Computed values

DD-RSH-CAM run on hafnium oxide [P4_2/nmc], Pd interstitial defect (Pd_i) (remark: this charge state isn't settled) finished: minimum Pd–O interatomic distance in charge state +4 = 1.94 Å, minimum Pd–O interatomic distance in charge state +2 = 1.94 Å, minimum Pd–O interatomic distance in charge state +1 = 2.12 Å, minimum Pd–O interatomic distance in charge state 0 = 2.14 Å, minimum Pd–O interatomic distance in charge state -1 = 2.19 Å